TM gives Ga₃BP₄ in P4̄m2, #115 an average electron effective mass of 0.34 m_e. DFT-PBEsol predicts that BaSrAuSb in F4̄3m, #216 has an average electron effective mass of 0.14 m_e.